Computed values

crystal & space group & system & theory & remark & result \\
\hline
carbon & Fd-3m & aluminum–vacancy pair (V$_\text{C}$–Al$_\text{C}$), charge 0, spin 1/2, about Cs symmetry, nucleus: C with 3 C at 1.51 to 1.52 Å and 1 Al at 2.06 Å, with the most spin & PBEsol on HSE06 geometries & - & ¹³C Fermi contact term a 75.8 MHz; b(¹³C) (where A∥ = a + 2b) 26.6 MHz; ∫(ρ↑ − ρ↓) dV over the atom's Voronoi cell 0.238 electrons \\
4H-SiC & P63mc & Be on Si's site next to Ti on Si's site, 4H polytype, charge 0, spin 1, on the hexagonal site of Si and the quasi-cubic site of Si, about Cs symmetry, nucleus: C with 4 Si at 1.89 to 1.90 Å, 3.01 Å from the atom with the most spin, mean of 2 alike & HSE06 hybrid DFT & - & ¹³C Fermi contact term a 4.51 MHz; b(¹³C) (where A∥ = a + 2b) 3.86 MHz; ∫(ρ↑ − ρ↓) dV over the atom's Voronoi cell 0.068 electrons; PAW-sphere s spin population of the atom 0.003 electrons; atomic p spin population ρ$_{p}$ (PAW sphere) 0.043 electrons \\
α-aluminum oxide & R-3c & complex formed by carbon at the aluminum position and carbon at the aluminum position (C$_\text{Al}$–C$_\text{Al}$), charge +3, spin 1/2, about C1 symmetry, nucleus: C with 3 O at 1.27 to 1.31 Å, part of the defect, 4.17 Å from the atom with the most spin & r2SCAN on HSE06 geometries & in a test radical the isotropic part was over 25% off the all-electron value & ¹³C Fermi contact term a -0.08 MHz; b(¹³C) (where A∥ = a + 2b) 0.21 MHz \\